Within r²SCAN+rVV10, the thallium tin fluoride TlSnF3 [P1, no. 1] is found to have a K_0 of 21 GPa.
WBO4 [I41/a] was studied in r2SCAN, where its K_0 equals 359 GPa.
Within r2SCAN, Ta4Mo5 [P-3m1] is found to have a K_0 of 245 GPa.
Within r2SCAN, zircon-type VYO4 is found to have a K_0 of 139 GPa. Experiment gives VYO4 (I41/amd) a bulk modulus of 138 GPa.